Q: What does r2SCAN+rVV10 give for the (110) surface of NiAsO4 (space group I41md) (13.2 Å film)?
A: The surface energy is 1.06 J/m2.

Q: What does r2SCAN+SOC give for the (100) surface of Pb2AuI7 (space group P-1) (12.9 Å film) (remark: doubtful: it includes the strain energy of another functional's geometry)?
A: The surface energy is 0.09 J/m2.

Task: estimate the r2SCAN+rVV10 result for a Sr₂NiCu(112̄0) slab (space group R3m, #160) (6.2 Å film).
Answer: surface energy 0.82 J/m2

Task: estimate the DFT-LDA result for the (100) surface of In2GaP2As (space group I-4m2) (6.1 Å film) (remark: doubtful: it includes the strain energy of another functional's geometry).
Answer: surface energy 0.85 J/m2

Task: estimate the HSE result for the (010) surface of Sc3NiZn2 (space group Cmmm) (6.9 Å film) (remark: doubtful: it includes the strain energy of another functional's geometry).
Answer: surface energy 1.54 J/m2

Task: estimate the HSE result for a WC-type hafnium monosulfide(112̄0) slab (space group P6̄m2, #187) (10.1 Å film) (remark: doubtful: it includes the strain energy of another functional's geometry).
Answer: surface energy 2.10 J/m2

Task: estimate the r²SCAN result for a Pb₃CdSnTe₅(010) slab (space group Cm, #8) (9.0 Å film).
Answer: surface energy 0.20 J/m2

Q: What does GGA-PBEsol give for a Co₂WSi₂(100) slab (space group I4/mmm, #139) (3.5 Å film)?
A: The surface energy is 2.51 J/m2.

Task: estimate the SevenNet-l3i5 (machine-learned potential) result for the (101) surface of Sr2Sb2Te (space group I4/mmm) (12.5 Å film).
Answer: surface energy 0.20 J/m2

Q: What does r²SCAN give for the (100) surface of Nb2Ti3C5 (space group C2/m) (13.3 Å film)?
A: The surface energy is 3.85 J/m2.

Task: estimate the r²SCAN result for an In₃Sb₂(101̄0) slab (space group P3̄m1, #164) (4.2 Å film).
Answer: surface energy 0.58 J/m2

Q: What does r2SCAN+rVV10 give for an In₃Se₂S₂(110) slab (space group C2/m, #12) (7.4 Å film)?
A: The surface energy is 0.66 J/m2.

Task: estimate the r2SCAN+SOC result for the (100) surface of CaPt2AlSi (space group P4/nmm) (16.5 Å film) (remark: doubtful: it includes the strain energy of another functional's geometry).
Answer: surface energy 1.18 J/m2

Q: What does r²SCAN give for a Ta₆Ru₇(101̄1) slab (space group R3̄m, #166) (8.7 Å film)?
A: The surface energy is 2.68 J/m2.

Task: estimate the r2SCAN+D3(BJ) result for an In₃P₂As(100) slab (space group C2, #5) (18.9 Å film).
Answer: surface energy 0.83 J/m2

Q: What does BLYP give for an Y₃AgAl₃Ge₂(101̄0) slab (space group P6̄2m, #189) (18.1 Å film) (remark: doubtful: it includes the strain energy of another functional's geometry)?
A: The surface energy is 0.66 J/m2.